Simulation summary

Calculations on a single molybdenum adatom on platinum (111) subjected to 1.5% in-plane biaxial compression with r2SCAN+rVV10 (remark: the program warned about an electronic state) yield a minimum adatom–Pt distance at the TS of the lowest-barrier hop of 2.40 Å, a transition-state height above the clean surface's topmost atom, for the lowest-barrier hop of 1.80 Å, a q_Bader(TS), lowest-barrier hop of 0.98 e and a size of the adatom's Hirshfeld spin moment at the activated state of the easiest hop of 2.04 μB.